Formula  Symmetry  Case  Method  Remark  Result
MgO₉Sr₃Ta₂  P-3m1  -  HSE  -  magnetic moment per atom 0.0 μB/atom
Al₂C₃Ti₅ MAX phase  -  dilute Cr impurity  GGA-PBEsol  -  E_sol(Cr_Ti) 0.36 eV; enthalpy of solution of Cr substituting for Ti at the solubility limit 0.40 eV; volume change per Cr atom substituting for Ti -5.7 Å3
InMg₂N₄P  Pmn2₁  -  r²SCAN  -  incompressibility 157 GPa
LuMg₂O₆Sb  R3  -  HSE  -  calculated bandgap 5.2 eV
Ba₃Er₂O₅Te  P4/mmm  -  HSE  4f levels left out  calculated bandgap 3.1 eV
Ge₂K₆Pd  R-3m  (10-11) facet  r²SCAN  -  work function φ 1.8 eV
LaIn3I6  P21/c  (10-1) surface  r2SCAN+rVV10  perhaps lowered by a distortion  surface energy σ 0.2 J m⁻²
Sc₅Te₂  Cmcm  (001) facet  r2SCAN+rVV10  -  surface energy σ 1.1 J m⁻²
Hf₆N  P-31m  -  r2SCAN+rVV10  -  incompressibility 135 GPa
AuPd₂Te₆  P-31m  -  r2SCAN+rVV10  -  heat of formation -0.3 eV atom⁻¹
Pd5PbSi  P4/mmm  (001) surface  r²SCAN  on the Pd side of (001), next to Pd  H₂O dissociation barrier relative to the adsorbed molecule at the r2SCAN level 1.23 eV; activation barrier E_a for dissociative adsorption of H₂O(g) calculated with the r2SCAN functional 0.83 eV; r2SCAN dissociative adsorption energy of H₂O (adjacent fragments) 0.09 eV; energy of the H₂O dissociation transition state with the r2SCAN functional 0.826 eV
BeCaO₅Y₂  Pna2₁  -  r²SCAN  -  magnetic moment per atom 0.0 μB/atom
MnN  F-43m  -  HSE  -  calculated bandgap 0.0 eV
Y12Ag5In  Immm  (010) surface  r²SCAN  -  surface energy σ 1.1 J m⁻²
AgBa₂Zn₃  Cm  (10-1) facet  r²SCAN  -  surface energy σ 0.4 J m⁻²
BaLa2MgO5  Immm  (011) surface  r²SCAN  -  surface energy σ 0.9 J m⁻²